NbFeSn [F-43m], double counting: fixed, bands: pbesol, kelvin: 600 | PBEsol+DMFT at 600 K with a fixed double counting | magnetic-ion character at the poorer band edge in DMFT, set to 0 if gapless or if a wide band determines the gap 0.00 %
rhombohedral CrTiN2 [R-3m], double counting: fixed, bands: r2scan, kelvin: 600 | r2SCAN+DMFT at 600 K with a fixed double counting | magnetic-ion character at the poorer band edge in DMFT, set to 0 if gapless or if a wide band determines the gap 0.00 %
rhombohedral Nb3V2Mn7 [R3m], u: 5.0, double counting: fixed, bands: r2scan, kelvin: 600 | r2SCAN+DMFT at 600 K with U = 5 eV and a fixed double counting | magnetic-ion character at the poorer band edge in DMFT, set to 0 if gapless or if a wide band determines the gap 0.00 %
CrTa17N9 [Cm] | PBEsol+DMFT at 600 K | magnetic-ion character at the poorer band edge in DMFT, set to 0 if gapless or if a wide band determines the gap 0.00 %
Li6Ni2CuN3 [C2/m] | r2SCAN+DMFT at 600 K with a fixed double counting | magnetic-ion character at the poorer band edge in DMFT, set to 0 if gapless or if a wide band determines the gap 0.00 %
Ti2MoCo4Al [P4/mmm], double counting: fixed, bands: pbesol, kelvin: 600 | PBEsol+DMFT at 600 K with a fixed double counting | magnetic-ion character at the poorer band edge in DMFT, set to 0 if gapless or if a wide band determines the gap 0.00 %
orthorhombic V2Cr4Ga3N3 [Cmcm] | PBEsol+DMFT at 600 K | magnetic-ion character at the poorer band edge in DMFT, set to 0 if gapless or if a wide band determines the gap 0.00 %
hexagonal Cr2ZnN [P6_3/mmc], double counting: following, bands: r2scan, kelvin: 600 | r2SCAN+DMFT at 600 K | magnetic-ion character at the poorer band edge in DMFT, set to 0 if gapless or if a wide band determines the gap 0.00 %
monoclinic VAl4C4 [P2_1/m], double counting: fixed, bands: pbesol, kelvin: 600 | PBEsol+DMFT at 600 K with a fixed double counting | magnetic-ion character at the poorer band edge in DMFT, set to 0 if gapless or if a wide band determines the gap 0.00 %
tetragonal Cu2SiO4 [I4_1/amd], double counting: following, bands: r2scan, kelvin: 600 | r2SCAN+DMFT at 600 K | magnetic-ion character at the poorer band edge in DMFT, set to 0 if gapless or if a wide band determines the gap 43 %
CsCl-type FeRh, double counting: fixed, bands: r2scan, kelvin: 600 | r2SCAN+DMFT at 600 K with a fixed double counting | magnetic-ion character at the poorer band edge in DMFT, set to 0 if gapless or if a wide band determines the gap 0.00 % | DMFT lasting moment m averaged over the Fe sites 2.79 μB
rhombohedral CaTiO2 [R-3m], u: 6.5, double counting: following, bands: r2scan, kelvin: 600 | r2SCAN+DMFT at 600 K with U = 6.5 eV | magnetic-ion character at the poorer band edge in DMFT, set to 0 if gapless or if a wide band determines the gap 86 %
monoclinic Li5Cu3Mn4O12 [C2/m], double counting: following, bands: pbesol, kelvin: 600 | PBEsol+DMFT at 600 K | magnetic-ion character at the poorer band edge in DMFT, set to 0 if gapless or if a wide band determines the gap 2 %
trigonal ZrTi3C2 [P-3m1] | r2SCAN+DMFT at 600 K with a fixed double counting | magnetic-ion character at the poorer band edge in DMFT, set to 0 if gapless or if a wide band determines the gap 0.00 %
Ni4Pt3 [R-3m], double counting: fixed, bands: pbesol, kelvin: 600 | PBEsol+DMFT at 600 K with a fixed double counting | magnetic-ion character at the poorer band edge in DMFT, set to 0 if gapless or if a wide band determines the gap 0.00 %
monoclinic OsTcTe4 [P2_1/c], u: 4.2, j: 0.1, double counting: fixed, kelvin: 600 | PBEsol+DMFT at 600 K with U = 4.2 eV, J = 0.1 eV and a fixed double counting | magnetic-ion character at the poorer band edge in DMFT, set to 0 if gapless or if a wide band determines the gap 0.00 %
orthorhombic MnZn2As2 [Ima2] | r2SCAN+DMFT at 600 K with a fixed double counting | magnetic-ion character at the poorer band edge in DMFT, set to 0 if gapless or if a wide band determines the gap 33 % | DMFT lasting moment m averaged over the Mn sites 3.99 μB
AlVBO4 [Pnma], double counting: following, bands: pbesol, kelvin: 600 | PBEsol+DMFT at 600 K | magnetic-ion character at the poorer band edge in DMFT, set to 0 if gapless or if a wide band determines the gap 85 %
tetragonal Ni4Pd11In [I4/mmm], double counting: fixed, kelvin: 600 | PBEsol+DMFT at 600 K with a fixed double counting | magnetic-ion character at the poorer band edge in DMFT, set to 0 if gapless or if a wide band determines the gap 0.00 %
Co8NiPd [P4/m], u: 7.0, double counting: fixed, bands: pbesol, kelvin: 600 | PBEsol+DMFT at 600 K with U = 7 eV and a fixed double counting | magnetic-ion character at the poorer band edge in DMFT, set to 0 if gapless or if a wide band determines the gap 0.00 %
C15 TiCo2 [Fd-3m] | r2SCAN+DMFT at 600 K with a fixed double counting | magnetic-ion character at the poorer band edge in DMFT, set to 0 if gapless or if a wide band determines the gap 0.00 %
hexagonal MgFe3Ni3P4 [P-6m2], double counting: fixed, kelvin: 600 | PBEsol+DMFT at 600 K with a fixed double counting | magnetic-ion character at the poorer band edge in DMFT, set to 0 if gapless or if a wide band determines the gap 0.00 %
orthorhombic NbFeB2 [Pnma], double counting: fixed, bands: pbesol, kelvin: 600 | PBEsol+DMFT at 600 K with a fixed double counting | magnetic-ion character at the poorer band edge in DMFT, set to 0 if gapless or if a wide band determines the gap 0.00 %
hexagonal Mn3Fe3Si2B [P-62m], double counting: fixed, bands: r2scan, kelvin: 600 | r2SCAN+DMFT at 600 K with a fixed double counting | magnetic-ion character at the poorer band edge in DMFT, set to 0 if gapless or if a wide band determines the gap 0.00 %